pristine W(110), reaction Hf(NEtMe)4 → Hf(NEtMe)3* + NEtMe* (Hf(NEtMe)4 = tetrakis(ethylmethylamido)hafnium) at a full inhibitor layer of acetylacetone (enol) (bound by Hacac → C5H7O2* + ½ H2; 2.7 per nm²), 1.48 nm² slab cell, gas phase at 10 Pa
functional: transition-state theory on optB88-vdW//r2SCAN+rVV10
remark: not checked against measurements; from a constrained structure, not a true saddle; the final products' energy is unknown; with estimated vibrations
log10 of the net rate per site in s⁻¹, ignoring competing reactions (150 °C): -69.9
log10 of the net rate per site in s⁻¹, ignoring competing reactions (250 °C): -57.9
log10 of the net rate per site in s⁻¹, ignoring competing reactions (350 °C): -49.7